PBEsol on HSE06 bands + SOC gives cubic CsK$_2$Sb (-3% biaxial strain in the (001) plane) a direction-averaged μ$_e$ at 300 K of 215.4 cm² V⁻¹ s⁻¹, a μ$_n$ (∥ strain plane, avg., 300 K) of 197.8 cm² V⁻¹ s⁻¹ and an electron mobility μ$_⊥$ (perpendicular to the strained plane, T = 300 K) of 250.8 cm² V⁻¹ s⁻¹. PBEsol on HSE06 bands + SOC gives cubic CdS (F$\bar{4}$3m) a direction-averaged μ$_e$ at 300 K of 416.6 cm² V⁻¹ s⁻¹, a longitudinal electron mobility (parallel to stress, 300 K) of 416.6 cm² V⁻¹ s⁻¹, an electron mobility μ$_e$ at 300 K averaged over directions normal to the stress axis of 416.6 cm² V⁻¹ s⁻¹, a 300 K hole mobility μ$_p$, avg. over crystal directions of 29.26 cm² V⁻¹ s⁻¹, a μ$_h$ along the stress axis at 300 K of 29.26 cm² V⁻¹ s⁻¹ and a 300 K mobility of holes averaged over directions perpendicular to the stress of 29.26 cm² V⁻¹ s⁻¹. Measurements on it find an electron mobility of 20 cm²/(V s) (sphalerite). Measurements on CdS (P63mc) find a hole mobility of 0.005 m²/(V s), or 50 cm²/(V s) (300 K, pure). PBEsol on HSE06 bands + SOC predicts that orthorhombic GaBNP (Pmc2$_1$) has a direction-averaged μ$_e$ at 300 K of 362.7 cm² V⁻¹ s⁻¹, a longitudinal electron mobility (parallel to stress, 300 K) of 259.3 cm² V⁻¹ s⁻¹, an electron mobility μ$_e$ at 300 K averaged over directions normal to the stress axis of 414.3 cm² V⁻¹ s⁻¹, a 300 K hole mobility μ$_p$, avg. over crystal directions of 188.6 cm² V⁻¹ s⁻¹, a μ$_h$ along the stress axis at 300 K of 434.8 cm² V⁻¹ s⁻¹ and a 300 K mobility of holes averaged over directions perpendicular to the stress of 65.54 cm² V⁻¹ s⁻¹. PBEsol on HSE06 bands + SOC gives trigonal Y$_2$S$_2$Te (P$\bar{3}$m1) a direction-averaged μ$_e$ at 300 K of 36.38 cm² V⁻¹ s⁻¹, a basal-plane electron mobility at 300 K of 39.56 cm² V⁻¹ s⁻¹, an electron mobility along the c axis at 300 K of 30.04 cm² V⁻¹ s⁻¹, a 300 K hole mobility μ$_p$, avg. over crystal directions of 55.78 cm² V⁻¹ s⁻¹, a basal-plane μ$_p$ at 300 K of 55.29 cm² V⁻¹ s⁻¹ and a hole drift mobility μ$_p$ (∥ c, T = 300 K) of 56.77 cm² V⁻¹ s⁻¹. PBEsol on HSE06 bands + SOC predicts that tetragonal GaAl$_2$P$_2$Sb (I$\bar{4}$m2) (-1.2% uniaxial strain along [001]) has a direction-averaged μ$_e$ at 300 K of 352.8 cm² V⁻¹ s⁻¹, a longitudinal electron mobility (parallel to stress, 300 K) of 73.97 cm² V⁻¹ s⁻¹, an electron mobility μ$_e$ at 300 K averaged over directions normal to the stress axis of 492.2 cm² V⁻¹ s⁻¹, a 300 K hole mobility μ$_p$, avg. over crystal directions of 577.6 cm² V⁻¹ s⁻¹, a μ$_h$ along the stress axis at 300 K of 335.7 cm² V⁻¹ s⁻¹ and a 300 K mobility of holes averaged over directions perpendicular to the stress of 698.6 cm² V⁻¹ s⁻¹. PBEsol on HSE06 bands + SOC gives orthorhombic aluminum gallium nitride (AlGa$_2$N$_3$) (Imm2) a direction-averaged μ$_e$ at 300 K of 1229 cm² V⁻¹ s⁻¹ and a 300 K hole mobility μ$_p$, avg. over crystal directions of 69.26 cm² V⁻¹ s⁻¹. PBEsol on HSE06 bands + SOC gives CuPt-ordered In$_{0.5}$Al$_{0.5}$P (R3m) (at 2 GPa) a direction-averaged μ$_e$ at 300 K of 331.0 cm² V⁻¹ s⁻¹, a basal-plane electron mobility at 300 K of 304.5 cm² V⁻¹ s⁻¹, an electron mobility along the c axis at 300 K of 383.9 cm² V⁻¹ s⁻¹, a 300 K hole mobility μ$_p$, avg. over crystal directions of 184.3 cm² V⁻¹ s⁻¹ and a basal-plane μ$_p$ at 300 K of 243.4 cm² V⁻¹ s⁻¹. Measurements on In0.5Al0.5P (alloy, F-43m) find an electron mobility of 400 cm²/(V s) (1e+17 carriers per cm³, 300 K, n-type, Se-doped). PBEsol on HSE06 bands + SOC gives RbYTe2 (R3m) a direction-averaged μ$_e$ at 300 K of 24.78 cm² V⁻¹ s⁻¹, a basal-plane electron mobility at 300 K of 30.45 cm² V⁻¹ s⁻¹, an electron mobility along the c axis at 300 K of 13.44 cm² V⁻¹ s⁻¹, a 300 K hole mobility μ$_p$, avg. over crystal directions of 35.83 cm² V⁻¹ s⁻¹, a basal-plane μ$_p$ at 300 K of 53.44 cm² V⁻¹ s⁻¹ and a hole drift mobility μ$_p$ (∥ c, T = 300 K) of 0.615 cm² V⁻¹ s⁻¹. PBEsol on HSE06 bands + SOC gives rhombohedral gold indium sulfide (AuInS$_2$) (R$\bar{3}$m) (-1% uniaxial strain along [0001]) a direction-averaged μ$_e$ at 300 K of 277.8 cm² V⁻¹ s⁻¹, a longitudinal electron mobility (parallel to stress, 300 K) of 412.3 cm² V⁻¹ s⁻¹, an electron mobility μ$_e$ at 300 K averaged over directions normal to the stress axis of 210.5 cm² V⁻¹ s⁻¹, a 300 K hole mobility μ$_p$, avg. over crystal directions of 31.19 cm² V⁻¹ s⁻¹, a μ$_h$ along the stress axis at 300 K of 50.73 cm² V⁻¹ s⁻¹ and a 300 K mobility of holes averaged over directions perpendicular to the stress of 21.42 cm² V⁻¹ s⁻¹. PBEsol on HSE06 bands + SOC gives CuPt-ordered GaP$_{0.5}$As$_{0.5}$ a direction-averaged μ$_e$ at 300 K of 1607 cm² V⁻¹ s⁻¹, a basal-plane electron mobility at 300 K of 1833 cm² V⁻¹ s⁻¹, an electron mobility along the c axis at 300 K of 1155 cm² V⁻¹ s⁻¹, a μ$_n$ (∥ strain plane, avg., 300 K) of 1833 cm² V⁻¹ s⁻¹, an electron mobility μ$_⊥$ (perpendicular to the strained plane, T = 300 K) of 1155 cm² V⁻¹ s⁻¹ and a 300 K hole mobility μ$_p$, avg. over crystal directions of 465.2 cm² V⁻¹ s⁻¹. When GaP0.5As0.5 (alloy, F-43m) is measured, the electron mobility is 250 cm²/(V s) (single crystal, film, 1.5e+17 carriers per cm³, 300 K, epitaxial, n-type, Se, Te or Sn doped). PBEsol on HSE06 bands + SOC predicts that rhombohedral CaYPS (R3m) has a direction-averaged μ$_e$ at 300 K of 143.1 cm² V⁻¹ s⁻¹, a basal-plane electron mobility at 300 K of 143.9 cm² V⁻¹ s⁻¹, an electron mobility along the c axis at 300 K of 141.5 cm² V⁻¹ s⁻¹, a 300 K hole mobility μ$_p$, avg. over crystal directions of 66.22 cm² V⁻¹ s⁻¹, a basal-plane μ$_p$ at 300 K of 72.69 cm² V⁻¹ s⁻¹ and a hole drift mobility μ$_p$ (∥ c, T = 300 K) of 53.28 cm² V⁻¹ s⁻¹. PBEsol on HSE06 bands + SOC gives antifluorite Mg$_2$Si a direction-averaged μ$_e$ at 300 K of 551.3 cm² V⁻¹ s⁻¹, a μ$_n$ (∥ strain plane, avg., 300 K) of 551.3 cm² V⁻¹ s⁻¹, an electron mobility μ$_⊥$ (perpendicular to the strained plane, T = 300 K) of 551.3 cm² V⁻¹ s⁻¹, a 300 K hole mobility μ$_p$, avg. over crystal directions of 167.8 cm² V⁻¹ s⁻¹, an in-plane averaged hole mobility μ$_h$ (strained plane, T = 300 K) of 167.8 cm² V⁻¹ s⁻¹ and a μ$_h$ (300 K, perpendicular to the strained plane) of 167.8 cm² V⁻¹ s⁻¹. Measurements on it find an electron mobility of 406 cm²/(V s) (single crystal, 8e+16 carriers per cm³, 300 K, Hall mobility, n-type, undoped) and a hole mobility of 70 cm²/(V s) (antifluorite, 298 K). PBEsol on HSE06 bands + SOC gives AlB2N3 (Cm) (-1% biaxial strain in the (001) plane) a direction-averaged μ$_e$ at 300 K of 96.83 cm² V⁻¹ s⁻¹, a μ$_n$ (∥ strain plane, avg., 300 K) of 102.0 cm² V⁻¹ s⁻¹ and an electron mobility μ$_⊥$ (perpendicular to the strained plane, T = 300 K) of 86.45 cm² V⁻¹ s⁻¹. PBEsol on HSE06 bands + SOC predicts that rhombohedral ordered Sc$_{0.25}$Ga$_{0.25}$Al$_{0.5}$N (R3m) (+0.75% biaxial strain in the (0001) plane) has a direction-averaged μ$_e$ at 300 K of 251.5 cm² V⁻¹ s⁻¹, a μ$_n$ (∥ strain plane, avg., 300 K) of 262.0 cm² V⁻¹ s⁻¹, an electron mobility μ$_⊥$ (perpendicular to the strained plane, T = 300 K) of 230.5 cm² V⁻¹ s⁻¹, a 300 K hole mobility μ$_p$, avg. over crystal directions of 23.26 cm² V⁻¹ s⁻¹, an in-plane averaged hole mobility μ$_h$ (strained plane, T = 300 K) of 34.70 cm² V⁻¹ s⁻¹ and a μ$_h$ (300 K, perpendicular to the strained plane) of 0.372 cm² V⁻¹ s⁻¹. PBEsol on HSE06 bands + SOC predicts that cubic aluminum nitride (AlN) (Fm$\bar{3}$m) (+2.4% shear strain between [110] and [001]) has a direction-averaged μ$_e$ at 300 K of 615.7 cm² V⁻¹ s⁻¹ and a 300 K hole mobility μ$_p$, avg. over crystal directions of 161.8 cm² V⁻¹ s⁻¹. When unstrained AlN (P63mc) is measured, the electron mobility is 426 cm²/(V s). When unstrained AlN (wurtzite, P63mc) is measured, the hole mobility is 14 cm²/(V s) (300 K, intrinsic). PBEsol on HSE06 bands + SOC gives hexagonal BN a direction-averaged μ$_e$ at 300 K of 51.82 cm² V⁻¹ s⁻¹, a basal-plane electron mobility at 300 K of 73.85 cm² V⁻¹ s⁻¹, an electron mobility along the c axis at 300 K of 7.762 cm² V⁻¹ s⁻¹, a 300 K hole mobility μ$_p$, avg. over crystal directions of 85.43 cm² V⁻¹ s⁻¹, a basal-plane μ$_p$ at 300 K of 116.3 cm² V⁻¹ s⁻¹ and a hole drift mobility μ$_p$ (∥ c, T = 300 K) of 23.58 cm² V⁻¹ s⁻¹. In experiments on it, the electron mobility is 50 cm²/(V s) (hexagonal) and the hole mobility is 20 cm²/(V s) (hexagonal (h-BN)).